Formula & Space group & Case & Functional & Computed minimum direct band gap [eV] \\
\hline
InSbSeTe₂ & - & nanosheet & GLLB-SC & 1.254 \\
ordered MoS₀.₇₅Se₁.₂₅ & Pm & +1% [100] uniaxial strain, lateral dimensions fixed & HSE06@PBE & 1.650 \\
ordered Sn₀.₅Si₀.₅O₂ & F4̄3m & - & PW91 & 2.943 \\
PbSi9 & I-4 & - & GLLB-SC & 1.465 \\